monoclinic InTe (indium telluride) [C2/m], (100) surface plane, 11.5 Å thin film; PBEsol; WF 4.3 eV
monoclinic As2Se3 [P21/c], two-dimensional (2D) nanosheet, N = 3 layers; HSE06@PBE; valence band maximum below the vacuum level 5.5 eV
monoclinic B5NP4 [Cm], point defect V_{B}[0] (site 1 of 5), supercell size: 30 atoms, reference: pure elements; PBEsol; E_form 3.4 eV
hexagonal HfNbN2 (hafnium niobium nitride) [P-6m2]; PBE; D(E) averaged from about 0.4 eV below to about 0.4 eV above E_F 0.347 states/eV per atom
monoclinic PdPtSe2S2 [Pc], two-dimensional (2D) nanosheet, N = 2 layers; HSE06@PBE; valence band maximum below the vacuum level 5.7 eV
rhombohedral As3P (10-11) [R-3m], 21.7 Å thin film; PBEsol; mean distance to the closest neighbouring atom 2.407 Å; distance between the top and bottom atomic planes of the slab 18.70 Å; min. internuclear distance 2.382 Å
orthorhombic ordered BeZnSe1.5Te0.5 [Pmm2]; r2SCAN+D3(BJ); formation energy -0.7 eV/atom
Sn4S6TeSe [R3m]; PET-OMAD-S+D3(BJ) (machine-learned potential); formation energy -0.5 eV/atom
tetragonal V2CN [P4/mmm], point defect P_{C}, substitution level 1/8; PBE; D(E) averaged from about 0.4 eV below to about 0.4 eV above E_F 0.684 states/eV per atom
orthorhombic ordered Ta0.5Nb0.5N [Cmc21]; r2SCAN; formation energy -1.3 eV/atom
monoclinic ordered SnS1.75Se0.25 [Cm], point defect As_{S} (site 3 of 7), 14.3% As doping; r2SCAN+D3(BJ); lattice constant a 24.17 Å; lattice parameter b 3.678 Å; c 6.564 Å; average of the 3 shortest interatomic distances from the doping site 2.749 Å; relative variation of the volume per atom -2.083 %
hexagonal MoRu intermetallic [P-6m2], (11-20) surface plane, 5.5 Å thin film; LDA; D(E) averaged from about 0.2 eV below to about 0.2 eV above E_F 1.149 states/eV per atom